Calculated properties

According to DFT (LDA), SrPtH4 (Immm, #71) ([001], [100] shear strain component = +3.38%) has a conduction-band effective mass of 0.25 mₑ.

At the SCAN+rVV10 level, CuAl3P2Se2 (P-4m2) shows a conduction-band effective mass of 0.40 mₑ.

At the HSE12+SOC level, LiVPtCd (F-43m) shows a conduction-band effective mass of 5.64 mₑ.

At the DFT (r2SCAN) level, ScCsSe2 (R-3m, #166) shows a conduction-band effective mass of 0.57 mₑ.

At the rev-vdW-DF2 level, Sb2Se2Te (R3m, #160) shows a conduction-band effective mass of 0.15 mₑ.

At the DFT (r2SCAN) level, NaLa2TaO6 (P2_1/c, #14) (+2.4% biaxial (100) strain at constant perpendicular cell length) (remark: doubtful) shows a conduction-band effective mass of 2.44 mₑ.

At the AK13 level, KBaP (F-43m, #216) (+2.4% biaxial (110) strain at constant perpendicular cell length) (remark: doubtful) shows a conduction-band effective mass of 1.43 mₑ.

According to hybrid DFT (HSE06), ordered AgAl0.25Ga0.75Se2 (C2, #5) (at the lattice parameters of Ag4AlGa3S8) (remark: doubtful: the cells may differ in a second way, such as a distortion that only some of them made, so their differences needn't come from the stated change) has a conduction-band effective mass of 0.15 mₑ.

According to r2SCAN+rVV10, ordered MnClBr0.5I0.5 (R3m, #160) (-0.5% strain applied along the [0001] axis) has a conduction-band effective mass of 1.62 mₑ.

According to DFT (r2SCAN), PbGeS2O8 (R-3m, #166) has a conduction-band effective mass of 0.73 mₑ.

At the DFT (PBEsol) level, ordered LaTa0.5Nb0.5O4 (C2, #5) (+1.6% biaxial (100) strain at constant perpendicular cell length) (remark: doubtful) shows a conduction-band effective mass of 3.00 mₑ.

According to DFT (PBEsol), TiMnO4 (P2_1/c, #14) has a conduction-band effective mass of 0.61 mₑ.

According to DFT (LDA), ZrSiC2 (P6_3mc, #186) has a conduction-band effective mass of 0.45 mₑ.

At the DFT (r2SCAN) level, CdZn3S3Se (Amm2) shows a conduction-band effective mass of 0.17 mₑ.

At the hybrid DFT (HSE06) level, MgCd3Zn2S6 (P3m1, #156) (-2% (11-20) biaxial strain) shows a conduction-band effective mass of 0.21 mₑ.

According to r2SCAN-L, carbon dioxide (Pbcn, #60) (at 3 GPa) has a conduction-band effective mass of 0.77 mₑ.

At the DFT (LDA) level, ZnNbVO6 (Cm, #8) (+2% strain applied along the [100] axis) (remark: doubtful) shows a conduction-band effective mass of 2.60 mₑ.

At the DFT (r2SCAN) level, MgPb2ZnS4 (I-4) (at 4 GPa) shows a conduction-band effective mass of 0.40 mₑ.

According to DFT (PBEsol), SnGeSeTe (R3m) (+2% biaxial strain in the (10-10) plane, other dimensions held) (remark: doubtful: the gap is so narrow that the bands may be inverted) has a conduction-band effective mass of 0.18 mₑ.

According to GFN1-xTB (tight binding), WSSe (P3m1, #156) (remark: doubtful: it relaxed to a cell whose proportions differ from the given one's by over 8%) has a conduction-band effective mass of 0.58 mₑ.

According to DFT (PBEsol), CsHBr2 (I4/mcm, #140) ([110], [001] shear strain component = +1.5%) has a conduction-band effective mass of 0.35 mₑ.

At the TM level, HfAl2F8 (C2/m, #12) (-1% (010) biaxial strain) (remark: doubtful) shows a conduction-band effective mass of 4.23 mₑ.

According to rMS-RPBEl, RbY2TlSe4 (P-6m2) has a conduction-band effective mass of 0.76 mₑ.

At the optB88-vdW level, InScBrI3 (P1, #1) shows a conduction-band effective mass of 2.75 mₑ.

According to vdW-DF, BaBiCuS3 (Cmcm, #63) (remark: doubtful) has a conduction-band effective mass of 0.37 mₑ.

According to DFT (r2SCAN), Be4CdTe5 (P3m1, #156) has a conduction-band effective mass of 0.66 mₑ.

At the DFT (LDA) level, rubidium tetrachloroaurate (C2/c, #15) (remark: doubtful: the result may have an error that comes from the set-up or the analysis) shows a conduction-band effective mass of 7.32 mₑ.

According to DFT (r2SCAN), Ta4Os2NiPdSn4 (I-4, #82) (+1.5% (001) biaxial strain) has a conduction-band effective mass of 0.74 mₑ.

At the SG4 level, strontium hexafluoroaurate (P-4m2, #115) shows a conduction-band effective mass of 1.80 mₑ.

According to rev-vdW-DF2, hafnium trisulfide (P2_1/m, #11) (-1.5% strain applied along the [100] axis) has a conduction-band effective mass of 0.65 mₑ.

According to DFT (r2SCAN), Cu2ZnBr2I2 (P1, #1) has a conduction-band effective mass of 0.26 mₑ.

At the DFT (LDA) level, C8H4Cl2N2 (C2/c, #15) shows a conduction-band effective mass of 3.80 mₑ.